Computed values

With MS2, we obtain for YSc4Ir5 (P4/mmm, No. 123) a calculated bandgap of 0.0 eV.
With M06-HF, we obtain for C10H6Te2 (P-1, No. 2) (-3.6% biaxial strain in the (001) plane, other dimensions held) a calculated bandgap of 7.8 eV.
Calculations on Zr5Se6Te4 (P-3m1) (+0.5% biaxial strain in the (0001) plane) with HSE yield a calculated bandgap of 0.0 eV.
Calculations on USSe (Pnma, No. 62) (+0.5% uniaxial strain along [100]) with PBEsol+SOC yield a calculated bandgap of 0.0 eV.